| Compound | Symmetry | Case | Functional | Remark | Result |
|---|---|---|---|---|---|
| cubic Sc2O3 | Ia-3 | Si on Sc's site next to Si on Sc's site | DFT-HSE06 | some electrons of Si_Sc–Si_Sc(-4) may be the host's own | complex binding energy (positive if bound) for Fermi level at the conduction band minimum 1.19 eV |
| Bi₄Au₃Sm₃ | I4̄3d | vacant samarium site | r2SCAN+rVV10 with HSE06 band edges | - | unpaired electron count excluding 4f shells at charge 0 1; unpaired electron count excluding 4f shells at charge -1 0.00; unpaired electron count excluding 4f shells at charge -3 0.00 |